1. ordered Hf₀.₅Zr₀.₅S₂ (P3̄m1), (0001) biaxial strain, ε = +3%: DFT-LDA lowest Γ-point phonon frequency excluding acoustic modes (imaginary reported as negative) 31.30 1/cm
2. LiBiO₃ (R3̄c): MACE-MPA-0 (machine-learned potential) lowest Γ-point phonon frequency excluding acoustic modes (imaginary reported as negative) -132.6 1/cm
3. L12 Au₃Cu: GGA-PBE lowest Γ-point phonon frequency excluding acoustic modes (imaginary reported as negative) 77.96 1/cm
4. C15 TaV₂, (001) biaxial strain, ε = +1.2%: PET-OMAD-S (machine-learned potential) lowest Γ-point phonon frequency excluding acoustic modes (imaginary reported as negative) 135.2 1/cm
5. NbP (I4₁md), (001) biaxial strain, ε = +0.5%: r²SCAN lowest Γ-point phonon frequency excluding acoustic modes (imaginary reported as negative) 181.0 1/cm
6. HfNbTi₂O₈ (Cm): SevenNet-l3i5 (machine-learned potential) lowest Γ-point phonon frequency excluding acoustic modes (imaginary reported as negative) 84.89 1/cm
7. Sr₂HfSnO₆ (P4/mbm): GGA-PBE lowest Γ-point phonon frequency excluding acoustic modes (imaginary reported as negative) -72.04 1/cm, ⟨ε∞⟩ 4.331, orientationally averaged refractive index in the long-wavelength limit 2.081, signed birefringence (nε − nω) 0.037
8. Pt3Ni3GeSi2 (Pm): MACE-MPA-0 (machine-learned potential) lowest Γ-point phonon frequency excluding acoustic modes (imaginary reported as negative) 61.91 1/cm
9. NaBiS2 (R-3m), -0.5% biaxial strain in the (0001) plane: PET-OMAD-S (machine-learned potential) lowest Γ-point phonon frequency excluding acoustic modes (imaginary reported as negative) 94.23 1/cm
10. SnSe₂, 2D form, -1.2% in-plane uniaxial strain perpendicular to the shortest lattice vector: PET-OMat-S (machine-learned potential) lowest Γ-point phonon frequency excluding acoustic modes (imaginary reported as negative) 103.8 1/cm
11. LiCaSb (P4/nmm), (001) biaxial strain, ε = +1%: WC lowest Γ-point phonon frequency excluding acoustic modes (imaginary reported as negative) 79.11 1/cm
12. wurtzite GaN (P6₃mc), uniaxial strain ε = -1.2% along [11̄00]: GGA-PBEsol lowest Γ-point phonon frequency excluding acoustic modes (imaginary reported as negative) 135.7 1/cm
13. NaGdO2 (I41/amd): GGA-PBE lowest Γ-point phonon frequency excluding acoustic modes (imaginary reported as negative) 71.20 1/cm
14. AgCuTl2S4 (I-4): GGA-PBEsol lowest Γ-point phonon frequency excluding acoustic modes (imaginary reported as negative) 45.54 1/cm
15. spinel CdCr₂S₄ (Fd3̄m), (001) biaxial strain, ε = -0.5%: GGA-PBE lowest Γ-point phonon frequency excluding acoustic modes (imaginary reported as negative) 92.28 1/cm
16. Cd₂AsBr, 2D form: GGA-PBE (remark: doubtful: the k-mesh, or the interpolation on it, may be too coarse) lowest Γ-point phonon frequency excluding acoustic modes (imaginary reported as negative) 32.52 1/cm
17. Mg₆SeTe₅ (Cmmm): PET-MAD-S 1.6 (machine-learned potential) lowest Γ-point phonon frequency excluding acoustic modes (imaginary reported as negative) -69.14 1/cm
18. LiPd₂Sn (Fm3̄m): PET-MAD-S 1.6 (machine-learned potential) lowest Γ-point phonon frequency excluding acoustic modes (imaginary reported as negative) 114.0 1/cm
19. tetragonal WSi₂ (I4/mmm), (001) biaxial strain, ε = -1.2%: PET-MAD-S 1.6 (machine-learned potential) lowest Γ-point phonon frequency excluding acoustic modes (imaginary reported as negative) 290.8 1/cm
20. Pb₂BeS₂Se (P3m1): GGA-PBEsol lowest Γ-point phonon frequency excluding acoustic modes (imaginary reported as negative) -34.69 1/cm
21. LiCuIn₂S₄ (I4̄): GGA-PBE lowest Γ-point phonon frequency excluding acoustic modes (imaginary reported as negative) 76.08 1/cm
22. RbLaHf₂O₆ (P4/mmm): SevenNet-l3i5 (machine-learned potential) lowest Γ-point phonon frequency excluding acoustic modes (imaginary reported as negative) -80.55 1/cm
23. ordered In₀.₅Al₀.₅P (P4̄m2), (001) biaxial strain, ε = +0.8%: GFN1-xTB (tight binding) lowest Γ-point phonon frequency excluding acoustic modes (imaginary reported as negative) 69.36 1/cm
24. TiTaRu₂ (P4/mmm): r²SCAN lowest Γ-point phonon frequency excluding acoustic modes (imaginary reported as negative) 127.7 1/cm